DFT results

AM05 run on FeIr3 (Pm-3m, No. 221), Pb_Fe center, 1 out of 8 finished: density of states within about 0.4 eV of the Fermi energy = 1.167 states/eV per atom, spin polarisation in the vicinity of the Fermi level = 19.72 %, total spin magnetic moment of the cell = 19.95 μ_B, maximum spin magnetic moment on a single atom = 2.557 μ_B
hybrid DFT (HSE06) run on Ti3InS6 (R-3, No. 148), neutral Ti_i center, 40 atoms per supercell finished: density of states within about 0.4 eV of the Fermi energy = 0.309 states/eV per atom
PBEsol+SOC run on delafossite PdCoO2 finished: density of states within about 0.4 eV of the Fermi energy = 0.360 states/eV per atom
rMS-RPBEl run on Ni2AuSn2 (P3m1) finished: density of states within about 0.4 eV of the Fermi energy = 0.390 states/eV per atom